Calculated properties

| Formula | Case | Functional | Remark | Core-level C 1s binding energy (from the vacuum level of the adsorbate-free surface, calibrated to one measured line) [eV] |
|---|---|---|---|---|
| (101) surface of α-cristobalite SiO2 with a single-silanol density of 4.9 nm⁻² | C atom (in C4H13N2Zr; bonded to 3 H and N; C-N 1.45 Å; one of 3 alike) of the adsorbed product of the step O-Zr(NMe2)3* → O-ZrH(NMe2)2* + MeN=CH2 (earlier: Zr(NMe2)4 binds at O-H and loses NMe2 as HNMe2), areal coverage of 0.61 per square nanometer | PBEsol ΔSCF on r²SCAN+rVV10 geometries | its lab check passed, but had no case like this; the product may have lower forms | 290.87 |